Computed values

Within PBE+D3(BJ), a two-dimensional crystal of NbWReS<sub>6</sub> in Cm (1 layer) is found to have an average nearest-neighbor distance of 2.403 Å, a thickness t measured between outermost atomic centres of 3.219 Å, a cell length a of 3.174 Å and a lattice parameter b of 16.48 Å.